| crystal | space group | method | remark | enthalpy of mixing ΔH_mix from the Pmm2 end members CsRbNa₄As₂ and CsRbNa₄P₂ [meV/atom] |
|---|---|---|---|---|
| Cs₂Rb₂Na₈As₃P | Fmm2 | M06-SX | doubtful: it includes the strain energy of another functional's geometry | 0.284 |